HISS gives SrPd5 [F-43m] a calculated E_gap of 0.00 eV.

GW (G0W0 from PBEsol) gives rutile SnO2 [P42/mnm] (+2.25% shear strain between [110] and [001]) a calculated E_gap of 2.68 eV. When unstrained SnO2 (rutile, P42/mnm) is measured, the band gap is 3.5 eV.

DD-r2SCANH gives CSe2 [P42/mnm] (at a pressure of 0.5 GPa, P41212 starting geometry) a calculated E_gap of 3.89 eV.

DFT-HSE06 gives Bi2OPb4 [I4/mmm] a calculated E_gap of 0.00 eV.